Simulation summary

According to r²SCAN+rVV10, GaEt3 adsorbed on Ge(100)-(2×1), with one OH and one H on each dimer, and every OH on the same side of the row (adsorbed as the whole molecule, 0.78 per square nanometre) (remark: not checked against measurements; at best metastable, as a reacted form is lower in r2SCAN+rVV10) has an E_ads (negative for stable adsorption) of -1.20 eV.